DFT results

At the RPBE level, the (100) surface of matlockite-type BaFI (P4/nmm) (11.5 Å film) shows a valence band maximum below the vacuum level of 5.0 eV.

According to DFT-HSE06, the ZnK4P2(11-20) surface (R-3m) (11.3 Å thick film) has a valence band maximum below the vacuum level of 3.0 eV.

According to DFT (LDA), the monoclinic KO3Cl(010) surface (16.8 Å thick film) has a valence band maximum below the vacuum level of 7.0 eV.

According to r²SCAN+D3(BJ), a sheet of SnSSe (P63mc) (1 layer) (remark: doubtful) has a valence band maximum below the vacuum level of 6.6 eV.

According to DFT-PBEsol, the Al3NPAs(11-20) surface (P3m1) (3.7 Å thick film) has a valence band maximum below the vacuum level of 5.6 eV.

According to r²SCAN+D4, the zinc blende SiC(110) surface (6.2 Å thick hydrogen-passivated film) has a valence band maximum below the vacuum level of 5.4 eV.

At the PBEsol+D3(BJ) level, a 2D slab of ordered In0.5Ga0.5Se shows a valence band maximum below the vacuum level of 5.4 eV.

According to DFT-PBE, the GaCsS2-mC16(001) surface (11.1 Å thick film) has a valence band maximum below the vacuum level of 5.2 eV.

At the PBEsol+D3 level, a 2D slab of β-GaS (1-layer) shows a valence band maximum below the vacuum level of 6.3 eV. Experimentally, GaS (P63/mmc) has an ionisation energy of 6.5 eV.

At the DFT-PBEsol level, the CuSrSb(11-20) surface (P6_3/mmc) (4.5 Å thick film) shows a valence band maximum below the vacuum level of 3.9 eV.

According to DFT-PBEsol, a 2D slab of BiSb3Se2TeS3 (remark: doubtful) has a valence band maximum below the vacuum level of 5.3 eV.

At the PW91 level, a 2D slab of BAs (P3m1) (1-layer) shows a valence band maximum below the vacuum level of 5.0 eV.

According to DFT-PBE, the SnBaF6(11-20) surface (R-3) (7.6 Å thick film) has a valence band maximum below the vacuum level of 9.3 eV.

At the DFT (LDA) level, the BiNaF4(11-20) surface (R-3m) (4.0 Å thick film) shows a valence band maximum below the vacuum level of 6.9 eV.

According to r²SCAN+D3(BJ), a 2D slab of tetradymite-type Sb2SeTe2 (2-layer-thick film) has a valence band maximum below the vacuum level of 4.8 eV.

At the PBE0@PBE level, the corundum-type In2O3(0001) surface (R-3c) (9.8 Å thick film) shows a valence band maximum below the vacuum level of 8.0 eV. Experimentally, In2O3 (Ia-3) has an ionisation energy of 8.15 eV.